Task: estimate the PBEsol result for ordered Ba<sub>2</sub>SeBr<sub>0.5</sub>Cl<sub>1.5</sub> [No. 8] (remark: without LO-TO splitting).
Answer: highest zone-center phonon frequency 178 cm⁻¹

Task: estimate the PBEsol result for MAX-phase Ta<sub>2</sub>GaC ((0001) in-plane biaxial strain of -2.4%) (remark: without LO-TO splitting).
Answer: highest zone-center phonon frequency 705 cm⁻¹

Task: estimate the SevenNet-0 (machine-learned potential) result for Ba<sub>2</sub>IrNiO<sub>6</sub> [No. 139] (using the Sr<sub>2</sub>IrNiO<sub>6</sub> cell parameters) (remark: without LO-TO splitting).
Answer: highest zone-center phonon frequency 725 cm⁻¹

Task: estimate the r2SCAN+rVV10 result for ZrSnSe<sub>2</sub>Te<sub>2</sub> [No. 156] (using the ZrTiSe<sub>2</sub>Te<sub>2</sub> cell parameters) (remark: without LO-TO splitting).
Answer: highest zone-center phonon frequency 254 cm⁻¹

Task: estimate the PET-OMat-S (machine-learned potential) result for La<sub>2</sub>AuAg<sub>3</sub> [No. 25] (at 3 GPa) (remark: without LO-TO splitting).
Answer: highest zone-center phonon frequency 166 cm⁻¹

Q: What does PET-MAD-S 1.6 (machine-learned potential) give for Sr<sub>2</sub>RuGa [No. 160] ((0001) in-plane biaxial strain of -0.75%) (remark: without LO-TO splitting)?
A: The highest zone-center phonon frequency is 244 cm⁻¹.

Measurements on unstrained GeTe (rhombohedral, R3m) find a highest zone-centre phonon of 123 cm⁻¹ (A1 mode, Raman).
Q: What does MACE-MPA-0 (machine-learned potential) give for α-GeTe [R3m] (+0.5% uniaxial strain along [1-100]) (remark: without LO-TO splitting)?
A: The highest zone-center phonon frequency is 140 cm⁻¹.

Task: estimate the r2SCAN result for ScRuNiGa [F-43m] (on the lattice of ScRuNiAl) (remark: without LO-TO splitting).
Answer: highest zone-center phonon frequency 270 cm⁻¹

Task: estimate the PET-OMat-S (machine-learned potential) result for Mg2SeTe [R3m] (-3.6% biaxial strain in the (0001) plane, other dimensions held) (remark: without LO-TO splitting).
Answer: highest zone-center phonon frequency 316 cm⁻¹

Q: What does HSE06 give for Al2InP3 [P6322] (-2.4% biaxial strain in the (10-10) plane) (remark: without LO-TO splitting)?
A: The highest zone-center phonon frequency is 393 cm⁻¹.

Experimentally, ZrO2 (monoclinic, P21/c) has a highest zone-centre phonon of 757 cm⁻¹ (highest Raman-active mode, Raman spectroscopy).
Q: What does PET-OMat-S (machine-learned potential) give for rutile-type ZrO2 [P42/mnm] (remark: without LO-TO splitting)?
A: The highest zone-center phonon frequency is 745 cm⁻¹.

Task: estimate the LDA result for SrCaNBr [P-3m1] (remark: without LO-TO splitting).
Answer: highest zone-center phonon frequency 491 cm⁻¹

Q: What does HSE06 give for Cs<sub>2</sub>ZnGeTe<sub>4</sub> [No. 121] (remark: without LO-TO splitting)?
A: The highest zone-center phonon frequency is 239 cm⁻¹.

Task: estimate the PBEsol result for MgZr<sub>2</sub>Rh [No. 99] (remark: without LO-TO splitting).
Answer: highest zone-center phonon frequency 284 cm⁻¹

Q: What does PET-OMAD-S (machine-learned potential) give for Mo<sub>4</sub>N<sub>3</sub> [No. 65] (remark: without LO-TO splitting)?
A: The highest zone-center phonon frequency is 636 cm⁻¹.

Q: What does HSE06 give for MgHfCoGa [F-43m] (remark: doubtful: a missing or small moment may come from starting with too little spin, or none; without LO-TO splitting)?
A: The highest zone-center phonon frequency is 291 cm⁻¹.